First-principles data

RbMo2O4 (C2/c); r2SCAN meta-GGA; crystal density: 5.70 g/cm3; energy relative to competing phases: 11 meV atom⁻¹; E_coh: 5.39 eV per atom